First-principles data

Formula; Symmetry; Case; Functional; Result
Cd₂SnSiAs₄; I4̄2m; neutral Cuᵢ center, 32-atom simulation cell; BEEF-vdW; density of electronic states g(E) within roughly 0.4 eV on either side of the Fermi level 0.144 states/eV per atom
Sc₃RuGa₂Zn₃; P6̄2m; -; DFT-LDA; computed energy gap 0.0 eV